| Compound | Space group | Theory | Remark | Formation energy [eV atom⁻¹] |
|---|---|---|---|---|
| FeCo5Al4 | P4/mmm | mBEEF | - | -0.62 |
| CdSnGeO5 | C2/c | LAK | doubtful: it includes the strain energy of another functional's geometry | -1.87 |
| Ge5STe4 | R-3m | r2SCAN | - | -0.01 |
| BaScGeF | P4/nmm | SCAN | doubtful: it includes the strain energy of another functional's geometry | -2.04 |
| Bi3AlO | Pm-3m | HSE06 | doubtful: it includes the strain energy of another functional's geometry | 0.13 |
| Nb2Mo2Cr6CoNi | P2/m | LDA | doubtful: it includes the strain energy of another functional's geometry | -0.01 |
| Ca2Co2CuO5 | Amm2 | optPBE-vdW | doubtful: it includes the strain energy of another functional's geometry | -1.79 |
| ZrTiMoCo | P4mm | LDA | doubtful: it includes the strain energy of another functional's geometry | -0.20 |
| Ti2W3Ni | C2 | r2SCAN | - | 0.18 |
| CuHf | Pm-3m | PET-OMat-S (machine-learned potential) | - | -0.10 |
| Al8N3As4Sb | P3m1 | TM | doubtful: it includes the strain energy of another functional's geometry | -0.30 |
| Nb6CuP2 | P-62m | PBEsol | - | -0.48 |